amorphous InGaZnO4 generated with a cooling rate of 270 K/ps, O atom (bonded to 1 In, 1 Ga and 1 Zn; 3.15 Å from the defect) at an O vacancy (charge 0; the missing O was bonded to 2 In and 2 Zn; nearest metals In at 1.4 Å, Zn at 2.0 Å, Zn at 2.0 Å, Zn at 3.3 Å and Ga at 3.3 Å)
functional: r2SCAN meta-GGA
remark: not checked against measurements; a learned potential made the glass; the structure isn't a minimum in HSE06; includes a lasting rearrangement of the glass; with the core hole its sign may differ
initial-state O 1s core-level binding energy shift relative to the O average in the defect-free film: 0.01 eV
initial-state chemical shift of the O 1s XPS binding energy from the same atom's defect-free value: 0.10 eV

Σ67 (337)[1-10] symmetric tilt grain boundary in diamond-cubic C
functional: DFT (PBEsol)
remark: not checked against measurements; a lower structure may exist
work of separation, W_sep: 7.17 J m⁻²